Simulation summary

SCAN gives Zr<sub>5</sub>HfN<sub>6</sub> (P-6m2, hexagonal) a calculated band gap of 0.00 eV.